First-principles data

## amorphous InGaZnO4, In atom (bonded to 6 O; 2.74 Å from the defect) at interstitial H (charge -1; as a hydroxyl; nearest metals In at 2.6 Å, Zn at 2.6 Å, Ga at 2.7 Å, In at 2.7 Å and In at 2.7 Å)
LAK on r²SCAN geometries results
remark: such values missed their lab check, which had only other elements; a learned potential made the glass; metals trap two of the electrons, and in HSE06 such forms are almost never as stable as charge +1
¹¹⁵In nuclear quadrupole coupling constant (C_Q): -191 MHz

## gaseous SiH3Cl⁺, doublet, cation of: chlorosilane
ωB97X-D3(BJ) results
maximum H–Si–H valence angle: 124 °